Calculated properties

B$_2$AsP (I$\bar{4}$2d, tetragonal) by G0W0 with spin-orbit coupling => theoretical band gap 2.00 eV
Ge$_7$P$_{16}$Se$_7$ (Pm, monoclinic) by r2SCAN+rVV10 => theoretical band gap 0.24 eV
Zn4In2Te5 (I41/amd) by r2SCAN+rVV10 => theoretical band gap 0.00 eV
HgMg$_2$Se$_3$ (Imm2, orthorhombic) by r²SCAN => theoretical band gap 1.68 eV
Nb$_3$YS$_6$ (P6$_3$22, hexagonal) by HSE => theoretical band gap 1.00 eV
WZnN$_2$ (P6$_3$mc, hexagonal) by HSE => theoretical band gap 0.58 eV
Li3UN3 (Pm-3m) by HSE => theoretical band gap 1.01 eV
ErSCl (Pmmn) by HSE (remark: 4f levels left out) => theoretical band gap 3.86 eV